DFT results

Calculations on monoclinic ZrTi3O8 (P2) (-1.6% uniaxial strain along [001]) with DFT-PBEsol yield an energy relative to the unstrained cell of 2.038 meV/atom and a uniaxial stress, positive in tension of -3.810 GPa.
Calculations on a sheet of MoSeTe (-0.75% biaxial strain in its plane) with DFT-PBEsol yield an energy relative to the unstrained cell of 1.872 meV/atom and a mean in-plane stress, positive in tension of -1.033 N/m.
Calculations on skippenite (Bi2Se2Te) (+1.6% uniaxial strain along [11-20], other dimensions held) with PET-MAD-S 1.6+D3(BJ) (machine-learned potential) yield an energy relative to the unstrained cell of 1.718 meV/atom and a uniaxial stress, positive in tension of 1.089 GPa.
Calculations on orthorhombic ZrTiSi4 (Amm2) (+2% biaxial strain in the (001) plane) with PET-MAD-S 1.6 (machine-learned potential) yield an energy relative to the unstrained cell of 10.96 meV/atom and a mean in-plane stress, positive in tension of 5.512 GPa.
With PET-OMat-S+D3(BJ) (machine-learned potential), we obtain for HgFeAl4Se8 (F-43m) (+2.25% biaxial strain in the (001) plane, other dimensions held) an energy relative to the unstrained cell of 9.860 meV/atom and a mean in-plane stress, positive in tension of 3.031 GPa.
Calculations on orthorhombic barium titanium oxide (Amm2) (-1.2% biaxial strain in the (001) plane) with DFT-PBEsol yield an energy relative to the unstrained cell of 4.418 meV/atom and a mean in-plane stress, positive in tension of -4.444 GPa.
With MACE-MPA-0 (machine-learned potential), we obtain for orthorhombic Ag5CuSn2 (Pmm2) (-3% uniaxial strain along [100]) an energy relative to the unstrained cell of 3.066 meV/atom and a uniaxial stress, positive in tension of -1.787 GPa.
With DFT-PBEsol, we obtain for monoclinic InGaScAlO6 (Cm) (+1.5% uniaxial strain along [010]) an energy relative to the unstrained cell of 1.784 meV/atom and a uniaxial stress, positive in tension of 3.702 GPa.
Calculations on fluorite CdF2 (Fm-3m) (+2.4% biaxial strain in the (111) plane) with PET-OMat-S+D3(BJ) (machine-learned potential) yield an energy relative to the unstrained cell of 4.098 meV/atom and a mean in-plane stress, positive in tension of 2.043 GPa.
With DFT-PBEsol, we obtain for zinc-blende hafnium monocarbide (+3% uniaxial strain along [001]) an energy relative to the unstrained cell of 1.641 meV/atom and a uniaxial stress, positive in tension of 1.585 GPa.
Calculations on orthorhombic YScAlN3 (Imm2) (+3.6% biaxial strain in the (001) plane, other dimensions held) with PET-MAD-S 1.6 (machine-learned potential) yield an energy relative to the unstrained cell of 40.57 meV/atom and a mean in-plane stress, positive in tension of 14.51 GPa.
With DFT-PBEsol, we obtain for trigonal Cu2GaAlO4 (P-3m1) (+2.4% biaxial strain in the (0001) plane, other dimensions held) an energy relative to the unstrained cell of 11.98 meV/atom and a mean in-plane stress, positive in tension of 7.587 GPa.
With DFT-PBEsol, we obtain for α-lithia (+1.6% biaxial strain in the (111) plane) an energy relative to the unstrained cell of 1.746 meV/atom and a mean in-plane stress, positive in tension of 2.719 GPa.
With DFT (LDA), we obtain for trigonal YGe2SbTe5 (P3m1) (+2.4% uniaxial strain along [0001]) an energy relative to the unstrained cell of 2.893 meV/atom and a uniaxial stress, positive in tension of 1.413 GPa.
Calculations on zinc-blende aluminium phosphide (+1.6% biaxial strain in the (110) plane, other dimensions held) with MACE-MPA-0 (machine-learned potential) yield an energy relative to the unstrained cell of 7.339 meV/atom and a mean in-plane stress, positive in tension of 3.455 GPa.
Calculations on tetragonal Mn2AuIn (P4/mmm) (+2% biaxial strain in the (110) plane, other dimensions held) with MACE-MPA-0 (machine-learned potential) yield an energy relative to the unstrained cell of 7.949 meV/atom and a mean in-plane stress, positive in tension of 3.462 GPa.